r2SCAN+rVV10 gives the 180-degree domain wall lying in (010) in ferroelectric Pca21 HfO2 (with the tetragonal pattern reversed and the polar layers in register, which is locally Pbca, strained across the polar axis by 0% along a and +1.5% along b) (remark: not checked against measurements) a calculated band gap (of a single domain, on the supercell's k-mesh) of 4.96 eV, a calculated band gap (with the walls, on the supercell's k-mesh) of 4.86 eV, a valence band edge relative to a single domain's of -0.01 eV and a conduction band edge relative to a single domain's of -0.11 eV.